Compound & Symmetry & Functional & La$_{4}$Sb$_{3}$Bi–Y$_{4}$Sb$_{3}$Bi mixing energy (I4/mmm endmembers as reference) [meV per atom] \\
\hline
LaY$_{3}$Sb$_{3}$Bi & Immm, no. 71 & PBEsol & 20.24 \\